Calculated properties

| Compound | Symmetry | Theory | Result |
|---|---|---|---|
| zirconium vanadium silicide (ZrVSi) | P4/nmm | r²SCAN | elongation of the equilibrium shape 1; flatness of the equilibrium shape 1.064; mean surface energy of the equilibrium shape 2.30 J/m²; formation energy of a 5 nm particle -0.514 eV per atom; sphericity of the equilibrium shape 0.95 |
| NaCl-type ScBi | - | r2SCAN+rVV10 | elongation of the equilibrium shape 1; flatness of the equilibrium shape 1; share of the equilibrium shape on its main form of face 100 %; mean surface energy of the equilibrium shape 0.684 J/m²; formation energy of a 5 nm particle -0.687 eV per atom; sphericity of the equilibrium shape 0.81 |
| monoclinic MnGeO3 | - | r2SCAN+U | elongation of the equilibrium shape 1.268; flatness of the equilibrium shape 1.18; share of the equilibrium shape on its main form of face 44 %; mean surface energy of the equilibrium shape 0.86 J/m²; formation energy of a 5 nm particle -1.910 eV per atom; sphericity of the equilibrium shape 0.89 |
| Ti3GeN2 | P63/mmc | r²SCAN | elongation of the equilibrium shape 1.47; flatness of the equilibrium shape 1; share of the equilibrium shape on its main form of face 36.5 %; mean surface energy of the equilibrium shape 1.83 J/m²; formation energy of a 5 nm particle -1.335 eV per atom; sphericity of the equilibrium shape 0.93 |